DFT results

| Crystal | Symmetry | Case | Method | Remark | Result |
|---|---|---|---|---|---|
| tetragonal NbTaNa₂O₆ | P4/mmm | - | DFT (PBEsol) | doubtful | harmonic average of the effective mass of holes over crystal directions 1.645 m_0 |
| TiSiO4 | P2 | - | DFT (PBEsol) | doubtful | harmonic average of the effective mass of holes over crystal directions 2.198 m_0 |
| tetragonal Mg₄HgTe₅ | I-4 | - | DFT (PBEsol) | - | harmonic average of the effective mass of holes over crystal directions 0.342 m_0 |
| tetragonal SnSi₉ | I-4 | - | DFT (LDA) | - | harmonic average of the effective mass of holes over crystal directions 0.215 m_0 |
| tetragonal GaPSe₄ | I-4 | -2.4% equibiaxial strain in (001) | RPBE | doubtful | harmonic average of the effective mass of holes over crystal directions 0.890 m_0 |
| orthorhombic MoW₃Se₈ | Imm2 | -4.5% equibiaxial strain in (010) | GFN1-xTB (tight binding) | doubtful | harmonic average of the effective mass of holes over crystal directions 0.837 m_0 |
| monoclinic TiHf₂S₆ | C2/m | - | LAK | - | harmonic average of the effective mass of holes over crystal directions 0.715 m_0 |
| Be3CdS3Se | R3m | - | DFT (PBEsol) | - | harmonic average of the effective mass of holes over crystal directions 0.457 m_0; arithmetic mean of the Voigt and Reuss shear moduli 40.81 GPa; VRH Young's modulus 104.3 GPa; c11 132.3 GPa; c12 43.88 GPa |
| GaAlO3 | Pmn21 | +1% biaxial strain in the (001) plane, other dimensions held | DFT (PBE) | doubtful | harmonic average of the effective mass of holes over crystal directions 2.850 m_0 |
| TaNbN2 | C2 | -3.6% uniaxial strain along [100], other dimensions held | WC | doubtful: the gap is so narrow that the bands may be inverted | harmonic average of the effective mass of holes over crystal directions 0.745 m_0 |
| BaSrF2Cl2 | Imma | -1% uniaxial strain along [010] | PBE+D3(BJ) | - | harmonic average of the effective mass of holes over crystal directions 1.750 m_0; E(ε) − E(0) 0.388 meV per atom; uniaxial stress (tension positive) -0.575 GPa |
| SrCaS2 | P4/mmm | - | PBEsol+D3 | - | harmonic average of the effective mass of holes over crystal directions 0.460 m_0; arithmetic mean of the Voigt and Reuss shear moduli 38.50 GPa; VRH Young's modulus 94.66 GPa; c11 106.8 GPa; c12 50.03 GPa |